{"formula": "gas-phase reaction MoF4 + NH3 → MoF3(NH2) + HF", "xc": "PBE0-D3(BJ)", "remark": "not checked against measurements; the saddle lies below the separated products; the barrier from the reactants' complex may be much higher", "ΔH^‡ at 298 K for one step, referenced to isolated reactants [kJ/mol]": 13.3, "activation entropy at 298 K and 1 bar for a single step, relative to separated reactants [J/(mol K)]": -133}
{"formula": "gas-phase reaction In(tBu)3 → InH(tBu)2 + Me2C=CH2", "xc": "ωB97M(2)//PBE0-D3(BJ)", "remark": "not checked against measurements", "enthalpy of activation at 298 K (one step) [kJ/mol]": 151.2}
{"formula": "the gas-phase reaction Mo(CO)5 + Si(OH)(NH2)3 → MoH(OSi(NH2)3)(CO)5", "case": "second reactant: a molecular model of a silanol on nitride; surface modeled: silicon nitride", "xc": "PW6B95-D3(BJ)//ωB97X-D3(BJ)", "remark": "not checked against measurements", "singlet TS enthalpy relative to isolated reactants (T = 298 K) [kJ/mol]": 85.1}
{"formula": "gas-phase reaction VBr4 + NH3 → VBr3(NH2) + HBr", "xc": "ωB97M-V", "remark": "not checked against measurements; the barrier from the reactants' complex may be much higher", "ΔH^‡ at 298 K for one step, referenced to isolated reactants [kJ/mol]": 69.6, "one-step Gibbs free energy barrier at 298 K and 1 bar relative to the separated reactants [kJ/mol]": 111, "one-step Gibbs free energy barrier at 500 K and 1 bar relative to the separated reactants [kJ/mol]": 140, "one-step Gibbs free energy barrier at 700 K and 1 bar relative to the separated reactants [kJ/mol]": 169, "activation entropy at 298 K and 1 bar for a single step, relative to separated reactants [J/(mol K)]": -137}
{"formula": "gas-phase reaction Si(nPr)Cl3 + HF → SiFCl3 + C3H8", "xc": "ωB97M-V//PBE0-D3(BJ)", "remark": "not checked against measurements; the barrier from the reactants' complex may be much higher", "ΔH^‡ at 298 K for one step, referenced to isolated reactants [kJ/mol]": 165.2, "one-step Gibbs free energy barrier at 298 K and 1 bar relative to the separated reactants [kJ/mol]": 211, "one-step Gibbs free energy barrier at 500 K and 1 bar relative to the separated reactants [kJ/mol]": 242, "one-step Gibbs free energy barrier at 700 K and 1 bar relative to the separated reactants [kJ/mol]": 273}
{"formula": "gas-phase reaction Al(iPr-amd)Cl2 → Al(CH3)Cl2 + CH3CH(CH3)NC(CH3)NCHCH3", "case": "iPr-amd: N,N'-diisopropylacetamidinate", "xc": "RPBE//PBE0-D3(BJ)", "remark": "the same calculation in ωB97M-V missed its lab check on main-group barriers; a bond opens before this saddle, over an unknown barrier", "activation enthalpy at 298 K (one step) [kJ/mol]": 248.3}
{"formula": "gas-phase reaction GaH2(tBu) → GaH + isobutane", "xc": "PBE0-D3(BJ)//ωB97M-V", "remark": "not checked against measurements", "enthalpy of activation at 298 K (one step) [kJ/mol]": 211.9}
{"formula": "gas-phase reaction SnMe(NMe2)3 + NH3 → Sn(NH2)(NMe2)3 + CH4", "xc": "ωB97M(2)//PBE0-D3(BJ)", "remark": "not checked against measurements; the barrier from the reactants' complex may be much higher", "ΔH^‡ at 298 K for one step, referenced to isolated reactants [kJ/mol]": 167.6}
{"formula": "the gas-phase oxidative addition Pt(CH3)2(cod) + SiH2Cl2 → PtH(SiHCl2)(CH3)2(cod)", "case": "cod: 1,5-cyclooctadiene", "xc": "PW6B95-D3(BJ)//ωB97X-D3(BJ)", "remark": "the same calculation in ωB97M-V missed its lab check on activation energies", "singlet TS enthalpy relative to isolated reactants (T = 298 K) [kJ/mol]": 46.6}
{"formula": "O-atom transfer MoOCl3(g) + CO(g) → MoCl3(g) + CO2(g)", "xc": "PW6B95-D3(BJ)//ωB97X-D3(BJ)", "remark": "the same calculation in ωB97M-V missed its lab check on activation energies", "transition-state enthalpy relative to the free reactants at 298 K for the quartet pathway [kJ/mol]": 234.7}
{"formula": "gas-phase reaction Si(CH3)3(NHSi(CH3)3) + cyclo[OSiH2OSiH2OSiH2] → Si(CH3)3(NHSiH2OSiH2OSiH2OSi(CH3)3)", "case": "second reactant: a molecular model of a siloxane ring of three Si; surface modeled: silica", "xc": "PBE0-D3(BJ)//ωB97X-D3(BJ)", "remark": "not checked against measurements", "singlet TS enthalpy relative to isolated reactants (T = 298 K) [kJ/mol]": 98.3}
{"formula": "gas-phase reaction GaH2(OEt) → GaH2(OH) + C2H4", "xc": "ωB97M(2)//PBE0-D3(BJ)", "remark": "not checked against measurements", "enthalpy of activation at 298 K (one step) [kJ/mol]": 262.6}
{"formula": "gas-phase reaction Co(acac)3 + H2O → Co(OH)(acac)2 + Hacac", "case": "acac: acetylacetonato", "xc": "PBE0-D3(BJ)//ωB97M-V", "remark": "not checked against measurements; the products need a change of spin; the barrier from the reactants' complex may be much higher", "ΔH^‡ at 298 K for one step, referenced to isolated reactants [kJ/mol]": 108.0}
{"formula": "gas-phase reaction W(NEt2)6 + H2O → W(NEt2)5(OH) + HNEt2", "xc": "ωB97M(2)//PBE0-D3(BJ)", "remark": "not checked against measurements; the barrier from the reactants' complex may be much higher", "ΔH^‡ at 298 K for one step, referenced to isolated reactants [kJ/mol]": 221.3}
{"formula": "gas-phase reaction Al(iPr)3 + HF → Al(iPr)2F + C3H8", "xc": "r²SCAN-D4//PBE0-D3(BJ)", "remark": "not checked against measurements; the reactants first form a complex; the barrier from the reactants' complex may be much higher", "ΔH^‡ at 298 K for one step, referenced to isolated reactants [kJ/mol]": -41.5}
{"formula": "gas-phase reaction GeH3(iBu) → GeH4 + Me2C=CH2", "xc": "r²SCAN-D4//PBE0-D3(BJ)", "remark": "not checked against measurements", "enthalpy of activation at 298 K (one step) [kJ/mol]": 347.4}
{"formula": "the gas-phase reaction ZnH(NiPr2) → ZnH(NHiPr) + propene", "xc": "r²SCAN-D4//PBE0-D3(BJ)", "remark": "not checked against measurements", "enthalpy of activation at 298 K (one step) [kJ/mol]": 252.2}
{"formula": "gas-phase reaction PtCp2 + H2O → PtCp(OH) + CpH", "xc": "r²SCAN-D4//PBE0-D3(BJ)", "remark": "not checked against measurements; the saddle lies below the separated products; the barrier from the reactants' complex may be much higher", "ΔH^‡ at 298 K for one step, referenced to isolated reactants [kJ/mol]": 31.0}
{"formula": "gas-phase reaction WBr5 + SiH4 → WHBr4 + SiH3Br", "xc": "r²SCAN-D4//PBE0-D3(BJ)", "remark": "not checked against measurements; spin-orbit coupling is treated only roughly", "ΔH^‡ at 298 K for one step, referenced to isolated reactants [kJ/mol]": 60.7}
{"formula": "gas-phase formation of GaH(CH3)2 and SiHCl2CH3 from Ga(CH3)3 and SiH2Cl2 via ligand exchange", "xc": "PBE0-D3(BJ)//ωB97X-D3(BJ)", "remark": "not checked against measurements", "singlet TS enthalpy relative to isolated reactants (T = 298 K) [kJ/mol]": 69.5}
{"formula": "the gas-phase reaction Zn(C2H5)(hfac) → ZnH(hfac) + C2H4", "case": "hfac: hexafluoroacetylacetonate", "xc": "rev-vdW-DF2//PBE0-D3(BJ)", "remark": "the same calculation in ωB97M-V missed its lab check on main-group barriers", "activation enthalpy at 298 K (one step) [kJ/mol]": 184.9}
{"formula": "the gas-phase abstraction Al(CH3)2Cl + H → Al(CH3)2 + HCl", "xc": "PBE0-D3(BJ)//ωB97X-D3(BJ)", "remark": "the same calculation in ωB97M-V missed its lab check on activation energies; the saddle lies below the separated products", "298 K activation enthalpy for the doublet channel measured from the separated-reactant asymptote [kJ/mol]": 59.3}
{"formula": "gas-phase silylation MoH2Cp2 + Si2H6 → MoH(SiH3)Cp2 + SiH4", "xc": "ωB97M-V//ωB97X-D3(BJ)", "remark": "not checked against measurements; a lower saddle may exist", "singlet TS enthalpy relative to isolated reactants (T = 298 K) [kJ/mol]": 185.9}
{"formula": "the gas-phase reaction Li(OiPr) → LiH + Me2CO", "xc": "ωB97M-V", "remark": "not checked against measurements; the saddle lies below the separated products", "enthalpy of activation at 298 K (one step) [kJ/mol]": 111.8, "Gibbs free energy of activation at 298 K and 1 bar (one step) [kJ/mol]": 111, "Gibbs free energy of activation at 500 K and 1 bar (one step) [kJ/mol]": 110, "Gibbs free energy of activation at 700 K and 1 bar (one step) [kJ/mol]": 109, "single-step entropy of the transition state relative to the reactants at 298 K and 1 bar [J/(mol K)]": 3}